## Se2O2F2 (C2)
r2SCAN+rVV10 results
theoretical monolayer energy gap: 2.14 eV
theoretical smallest direct gap of the isolated layer: 2.15 eV

## InSiS3 (P-31m)
HSE06 results
theoretical monolayer energy gap: 2.87 eV